Computed values

Crystal; Space group; System; Functional; Remark; Result
bare, unpassivated (111) Cu2O; -; "surface O atom (bonded to 3 Cu, and to Hf of the adsorbate; 0.1 Å above the adsorbate-free surface's top heavy atom) beside reacted Hf(MeCp)2Me(OMe) (split into C13H17HfO (on O) and CH3 (on Cu)), θ = 0.81 nm⁻²"; HSE06 ΔSCF on r²SCAN+rVV10 geometries; "its lab check passed, but had no case like this; another termination may be more stable; the surface is metastable, as it has a lower form; includes a rearrangement of the slab; other products may be lower"; "E_B(O 1s) (adsorbate-free surface E_vac = 0, calibrated to one experimental line) 536.05 eV; O 1s core-level shift with respect to the substrate line 0.38 eV"
non-crystalline In-Zn oxide of metal composition In:Zn = 1:2; -; "H atom (neighbours Zn at 1.81 Å (which has 4 O), In at 1.90 Å (4 O); nearest O at 2.54 and 2.59 Å) at an O vacancy with one H 4.2 Å away (charge -1; as H on metal; the missing O was bonded to 2 In and 2 Zn; the metals nearest to the vacant site are In at 1.6 Å, Zn at 2.0 Å, Zn at 2.5 Å, In at 3.1 Å and Zn at 3.3 Å)"; LAK on r²SCAN geometries; "such values missed their lab check, which had only other elements; a learned potential made the glass; it may ionize in a larger cell; metals trap two of the electrons, and in HSE06 such forms are almost never as stable as charge +1; the sign means little, as η is near 1"; "electric quadrupole coupling constant C_Q of the ²H nucleus 0.031 MHz; quadrupolar asymmetry parameter η_Q 0.90"
the reaction SiH3CH3* → CH3* + SiH3* on Ni/Si-terminated NiSi(111) precovered with 1.7 CH2CHCH2 per nm²; -; 1.16 nm² cell; optB88-vdW//rev-vdW-DF2; the same calculation in rev-vdW-DF2 missed its lab check on clean surfaces' barriers; "intrinsic activation energy of the surface step, from the adsorbed reactant 1.09 eV; E_a,rev (from separately adsorbed products) 2.26 eV; transition-state energy referenced to the vapour-phase reactant 0.67 eV"
rutile SnO2; P42/mnm, tetragonal; Fe_i, charge state +2, 4 unpaired electrons, free-carrier scattering neglected, defect concentration 1 × 10²⁰ cm⁻³; HSE06 (partly with r²SCAN force constants) + T-matrix and Boltzmann transport; "the same calculation in r2SCAN missed its lab check on dopants that give free carriers; the defect's scattering is probably a little low; leaves out scattering by the defect's spin or reorientation"; "lattice thermal conductivity perpendicular to the c axis at 300 K 26.2 W/(m K); lattice thermal conductivity along the c axis at 300 K 42.5 W/(m K)"
c-BN; -; Co_B, charge -1, spin 3/2, about Td symmetry, nucleus: N with 4 B at 1.54 to 1.57 Å, 3.98 Å from the atom with the most spin, mean of 12 alike; DD-PBE0 on HSE06 geometries; -; "a_iso(¹⁴N) 1.09 MHz; nitrogen-14 anisotropic hyperfine parameter (A∥ − a)/2 0.20 MHz; quadrupolar coupling constant C_Q for nitrogen-14 -0.48 MHz; integrated spin magnetization in the atom's Voronoi volume 0.007 electrons"
added Hf atom in a-Si3N4; -; charge 0 e, most stable site in each amorphous cell, cell-averaged; r2SCAN; "this method missed its lab check; a learned potential made the glass; the guest binds to a flaw of the glass in some cells"; first-neighbour distance of the Hf atom 2.03 Å
non-crystalline Ga-Zn oxide of metal composition Ga:Zn = 5:1; -; O atom (neighbours Ga at 1.83 Å (which has 4 O), Ga at 1.87 Å (4 O), Ga at 1.89 Å (5 O)), no defects, quench #8, broadening = 1 eV, energy calibrated to expt. ZnO peak; r²SCAN with half a core hole; "such values missed their lab check; a learned potential made the glass"; "leading-edge position of the O K-edge XAS at σ_abs = 0.25 Mb 533.76 eV; O K-edge absorption centroid position in the 528–548 eV window 539.42 eV; O K-edge XANES peak energy (peak 1 of 2) 537.6 eV; O K-edge NEXAFS peak energy (2nd peak out of 2) 545.5 eV"
alpha-Al2O3; R-3c; C on Al's site next to Cl on O's site, charge +1, C1 symmetry, local vibrational mode: the 3rd highest of 3; HSE06 at r²SCAN's lattice; "its lab check passed, but had no case like this; may lie within the host's longitudinal optical band"; mode frequency (harmonic) 948 cm^-1
baddeleyite-type HfO2; -; (Ta_Hf + N_O) complex, charge +1, spin 1/2, on the O site with 3 Hf at a mean 2.08 Å, about C1 symmetry, nucleus: O with 1 Ta at 1.94 Å and 2 Hf at 2.14 to 2.22 Å, 2.66 Å from the atom with the most spin; PBEsol on HSE06 geometries; this charge is never the stable one; "¹⁷O A_iso -11.3 MHz; electron–nuclear dipolar coupling constant T for ¹⁷O (A∥ = A_iso + 2T) -12.1 MHz; C_Q(¹⁷O) -1.35 MHz; integrated spin magnetization in the atom's Voronoi volume 0.076 electrons"
zinc blende AlN with Be on 4.17% of the cation sites and Ti on 4.17% of the cation sites; -; stress-free, one quasi-random Al44Be2Ti2N48 cell; r2SCAN; not checked against measurements; energy referenced to the wurtzite polymorph 57.9 meV per formula unit
aqueous-phase oxidation of Ge(SiH3)2(OH)-SiH3 (a cluster representing SiGe) at the Ge-Si bond by the ClO⁻ ion; -; stepwise oxidative pathway, 1 M etchant, 3 added explicit waters; B3LYP-D4/C-PCM; "this method missed its lab check; only the oxidant's O transfer was searched, and its Cl transfer may be much faster; ωB97M-V's barriers for Ge and SiGe are far above those from measured etch rates"; increase in Gibbs energy at 25 °C across the pair of points setting the barrier in ωB97M-V 36.8 kJ mol⁻¹
Si; P63/mmc; V on Si's site at the I3 (T2) stacking fault on (0001), charge +1; PBEsol on r²SCAN geometries; "not checked against measurements; the charge may not stay on the guest; the cell has no gap, so the charge may not stay on the guest"; "segregation energy at the site closest to the fault plane (negative = bound) 0.050 eV; E_seg at the most stable site near the fault, negative for binding 0.007 eV"
a single Ta adatom on Cu(110) under 1.5% of biaxial compression; -; -; r²SCAN+rVV10; "this method missed its lab check on metal adatoms; the adatom is metastable, as it's lower once it enters or rearranges the surface; the adatom is partly embedded, or the surface buckles under it"; adatom binding energy relative to the free atom (negative = bound) -5.379 eV
Ga solute atom at the Σ3 (112) symmetric tilt grain boundary about [1-10] in fcc Al; -; one impurity atom per 0.78 nm²; r2SCAN; only its sign was checked against measurements; "Rice-Wang strengthening energy per solute atom (positive = strengthening, negative = embrittling), solute in its most stable site on either fracture surface -0.27 eV; areal change in separation energy caused by the solute, for the most favorable site on either fracture surface -0.06 J/m²"
hydroxylated (010) surface of β-Ga2O3 with terminal and bridging OH densities of 5.8 and 5.8 nm⁻², respectively; -; "reaction O-GaEt2* + O3 → O-GaEt(CH2CH2-OOOH)* (oxidant's insertion; following O-H* + GaEt3 → O-GaEt2* + C2H6; the grafted Ga is bonded to one O and one OH of the surface), A = 1.37 nm² per surface cell"; RPBE//r²SCAN+rVV10; "not checked against measurements; a higher saddle may lie on the way; a lower path may exist; one determinant describes ozone poorly"; "transition-state energy relative to the separated reactants 0.45 eV; reverse activation energy 1.66 eV"
isolated slab with 10 metal-atom layers built from bulk ferroelectric Pca21 Hf0.5Zr0.5O2 in the (111) orientation; -; polar direction c, Hf/Zr/Hf/Zr plane sequence, per 45 Å² cell the positive face gains 1 F⁻ and the negative face has as many O replaced with F; r²SCAN+rVV10; "the same calculation in HSE06 missed its lab check; the k-mesh can miss a band edge"; "bulk-referenced ionization potential of the positively polarized surface 7.81 eV; IP (bulk VBM, P⁻ surface) 6.98 eV"